Simulation summary

O3≡Ge• dangling bond near the GeO2/Ge(001) interface, 3.7 Å into the amorphous GeO2 from interface 2, total charge 0, reaction: Ge-H → bare Ge + H on a nearby anion; HSE06 + transition-state theory with a kT/h prefactor (remark: one path at one site in one model; not checked against measurements); log₁₀ of the forward reaction rate (s⁻¹) including zero-point energy at 125 °C -0.2; log₁₀ of the forward reaction rate (s⁻¹) including zero-point energy at 400 °C 5.4
single Al impurity atom in a bond-switched amorphous SiO2 network at ordinary density, q = +3, midgap Fermi level, mean over the most stable site in each supercell; PBEsol on r2SCAN geometries (remark: not checked against measurements; the glass is a bond-switching model); E_sol vs. bulk Al 4.02 eV; formation energy with μ_Al set to the energy of an isolated Al atom 0.21 eV